First-principles data

| crystal | space group | functional | remark | ΔE_mix vs. R-3 CaTiO3 and R-3 CaSnO3 [meV per atom] |
|---|---|---|---|---|
| rhombohedral Ca2TiSnO6 | No. 146 | DFT-LDA | doubtful: it includes the strain energy of another functional's geometry | 27.11 |